MgAu2Al in #225; LDA; formation enthalpy: -0.5 eV/atom
TaVGe in #189; PBEsol; formation enthalpy: -0.4 eV/atom
UAu2Si2 in #129; PBEsol (remark: not the ground state); formation enthalpy: -0.2 eV/atom
NbFe2Pd8 in #12; PET-OMat-S (machine-learned potential); formation enthalpy: -0.2 eV/atom
Ba2Sc2O5 in #123; PBEsol; formation enthalpy: -3.2 eV/atom
BaMgCu2P2 in #164; OFR2; formation enthalpy: -0.7 eV/atom
Pb4SSe3 in #166; HSE06 (remark: doubtful: it includes the strain energy of another functional's geometry); formation enthalpy: -0.6 eV/atom
NiWAs2 in #194; mBEEF; formation enthalpy: -0.2 eV/atom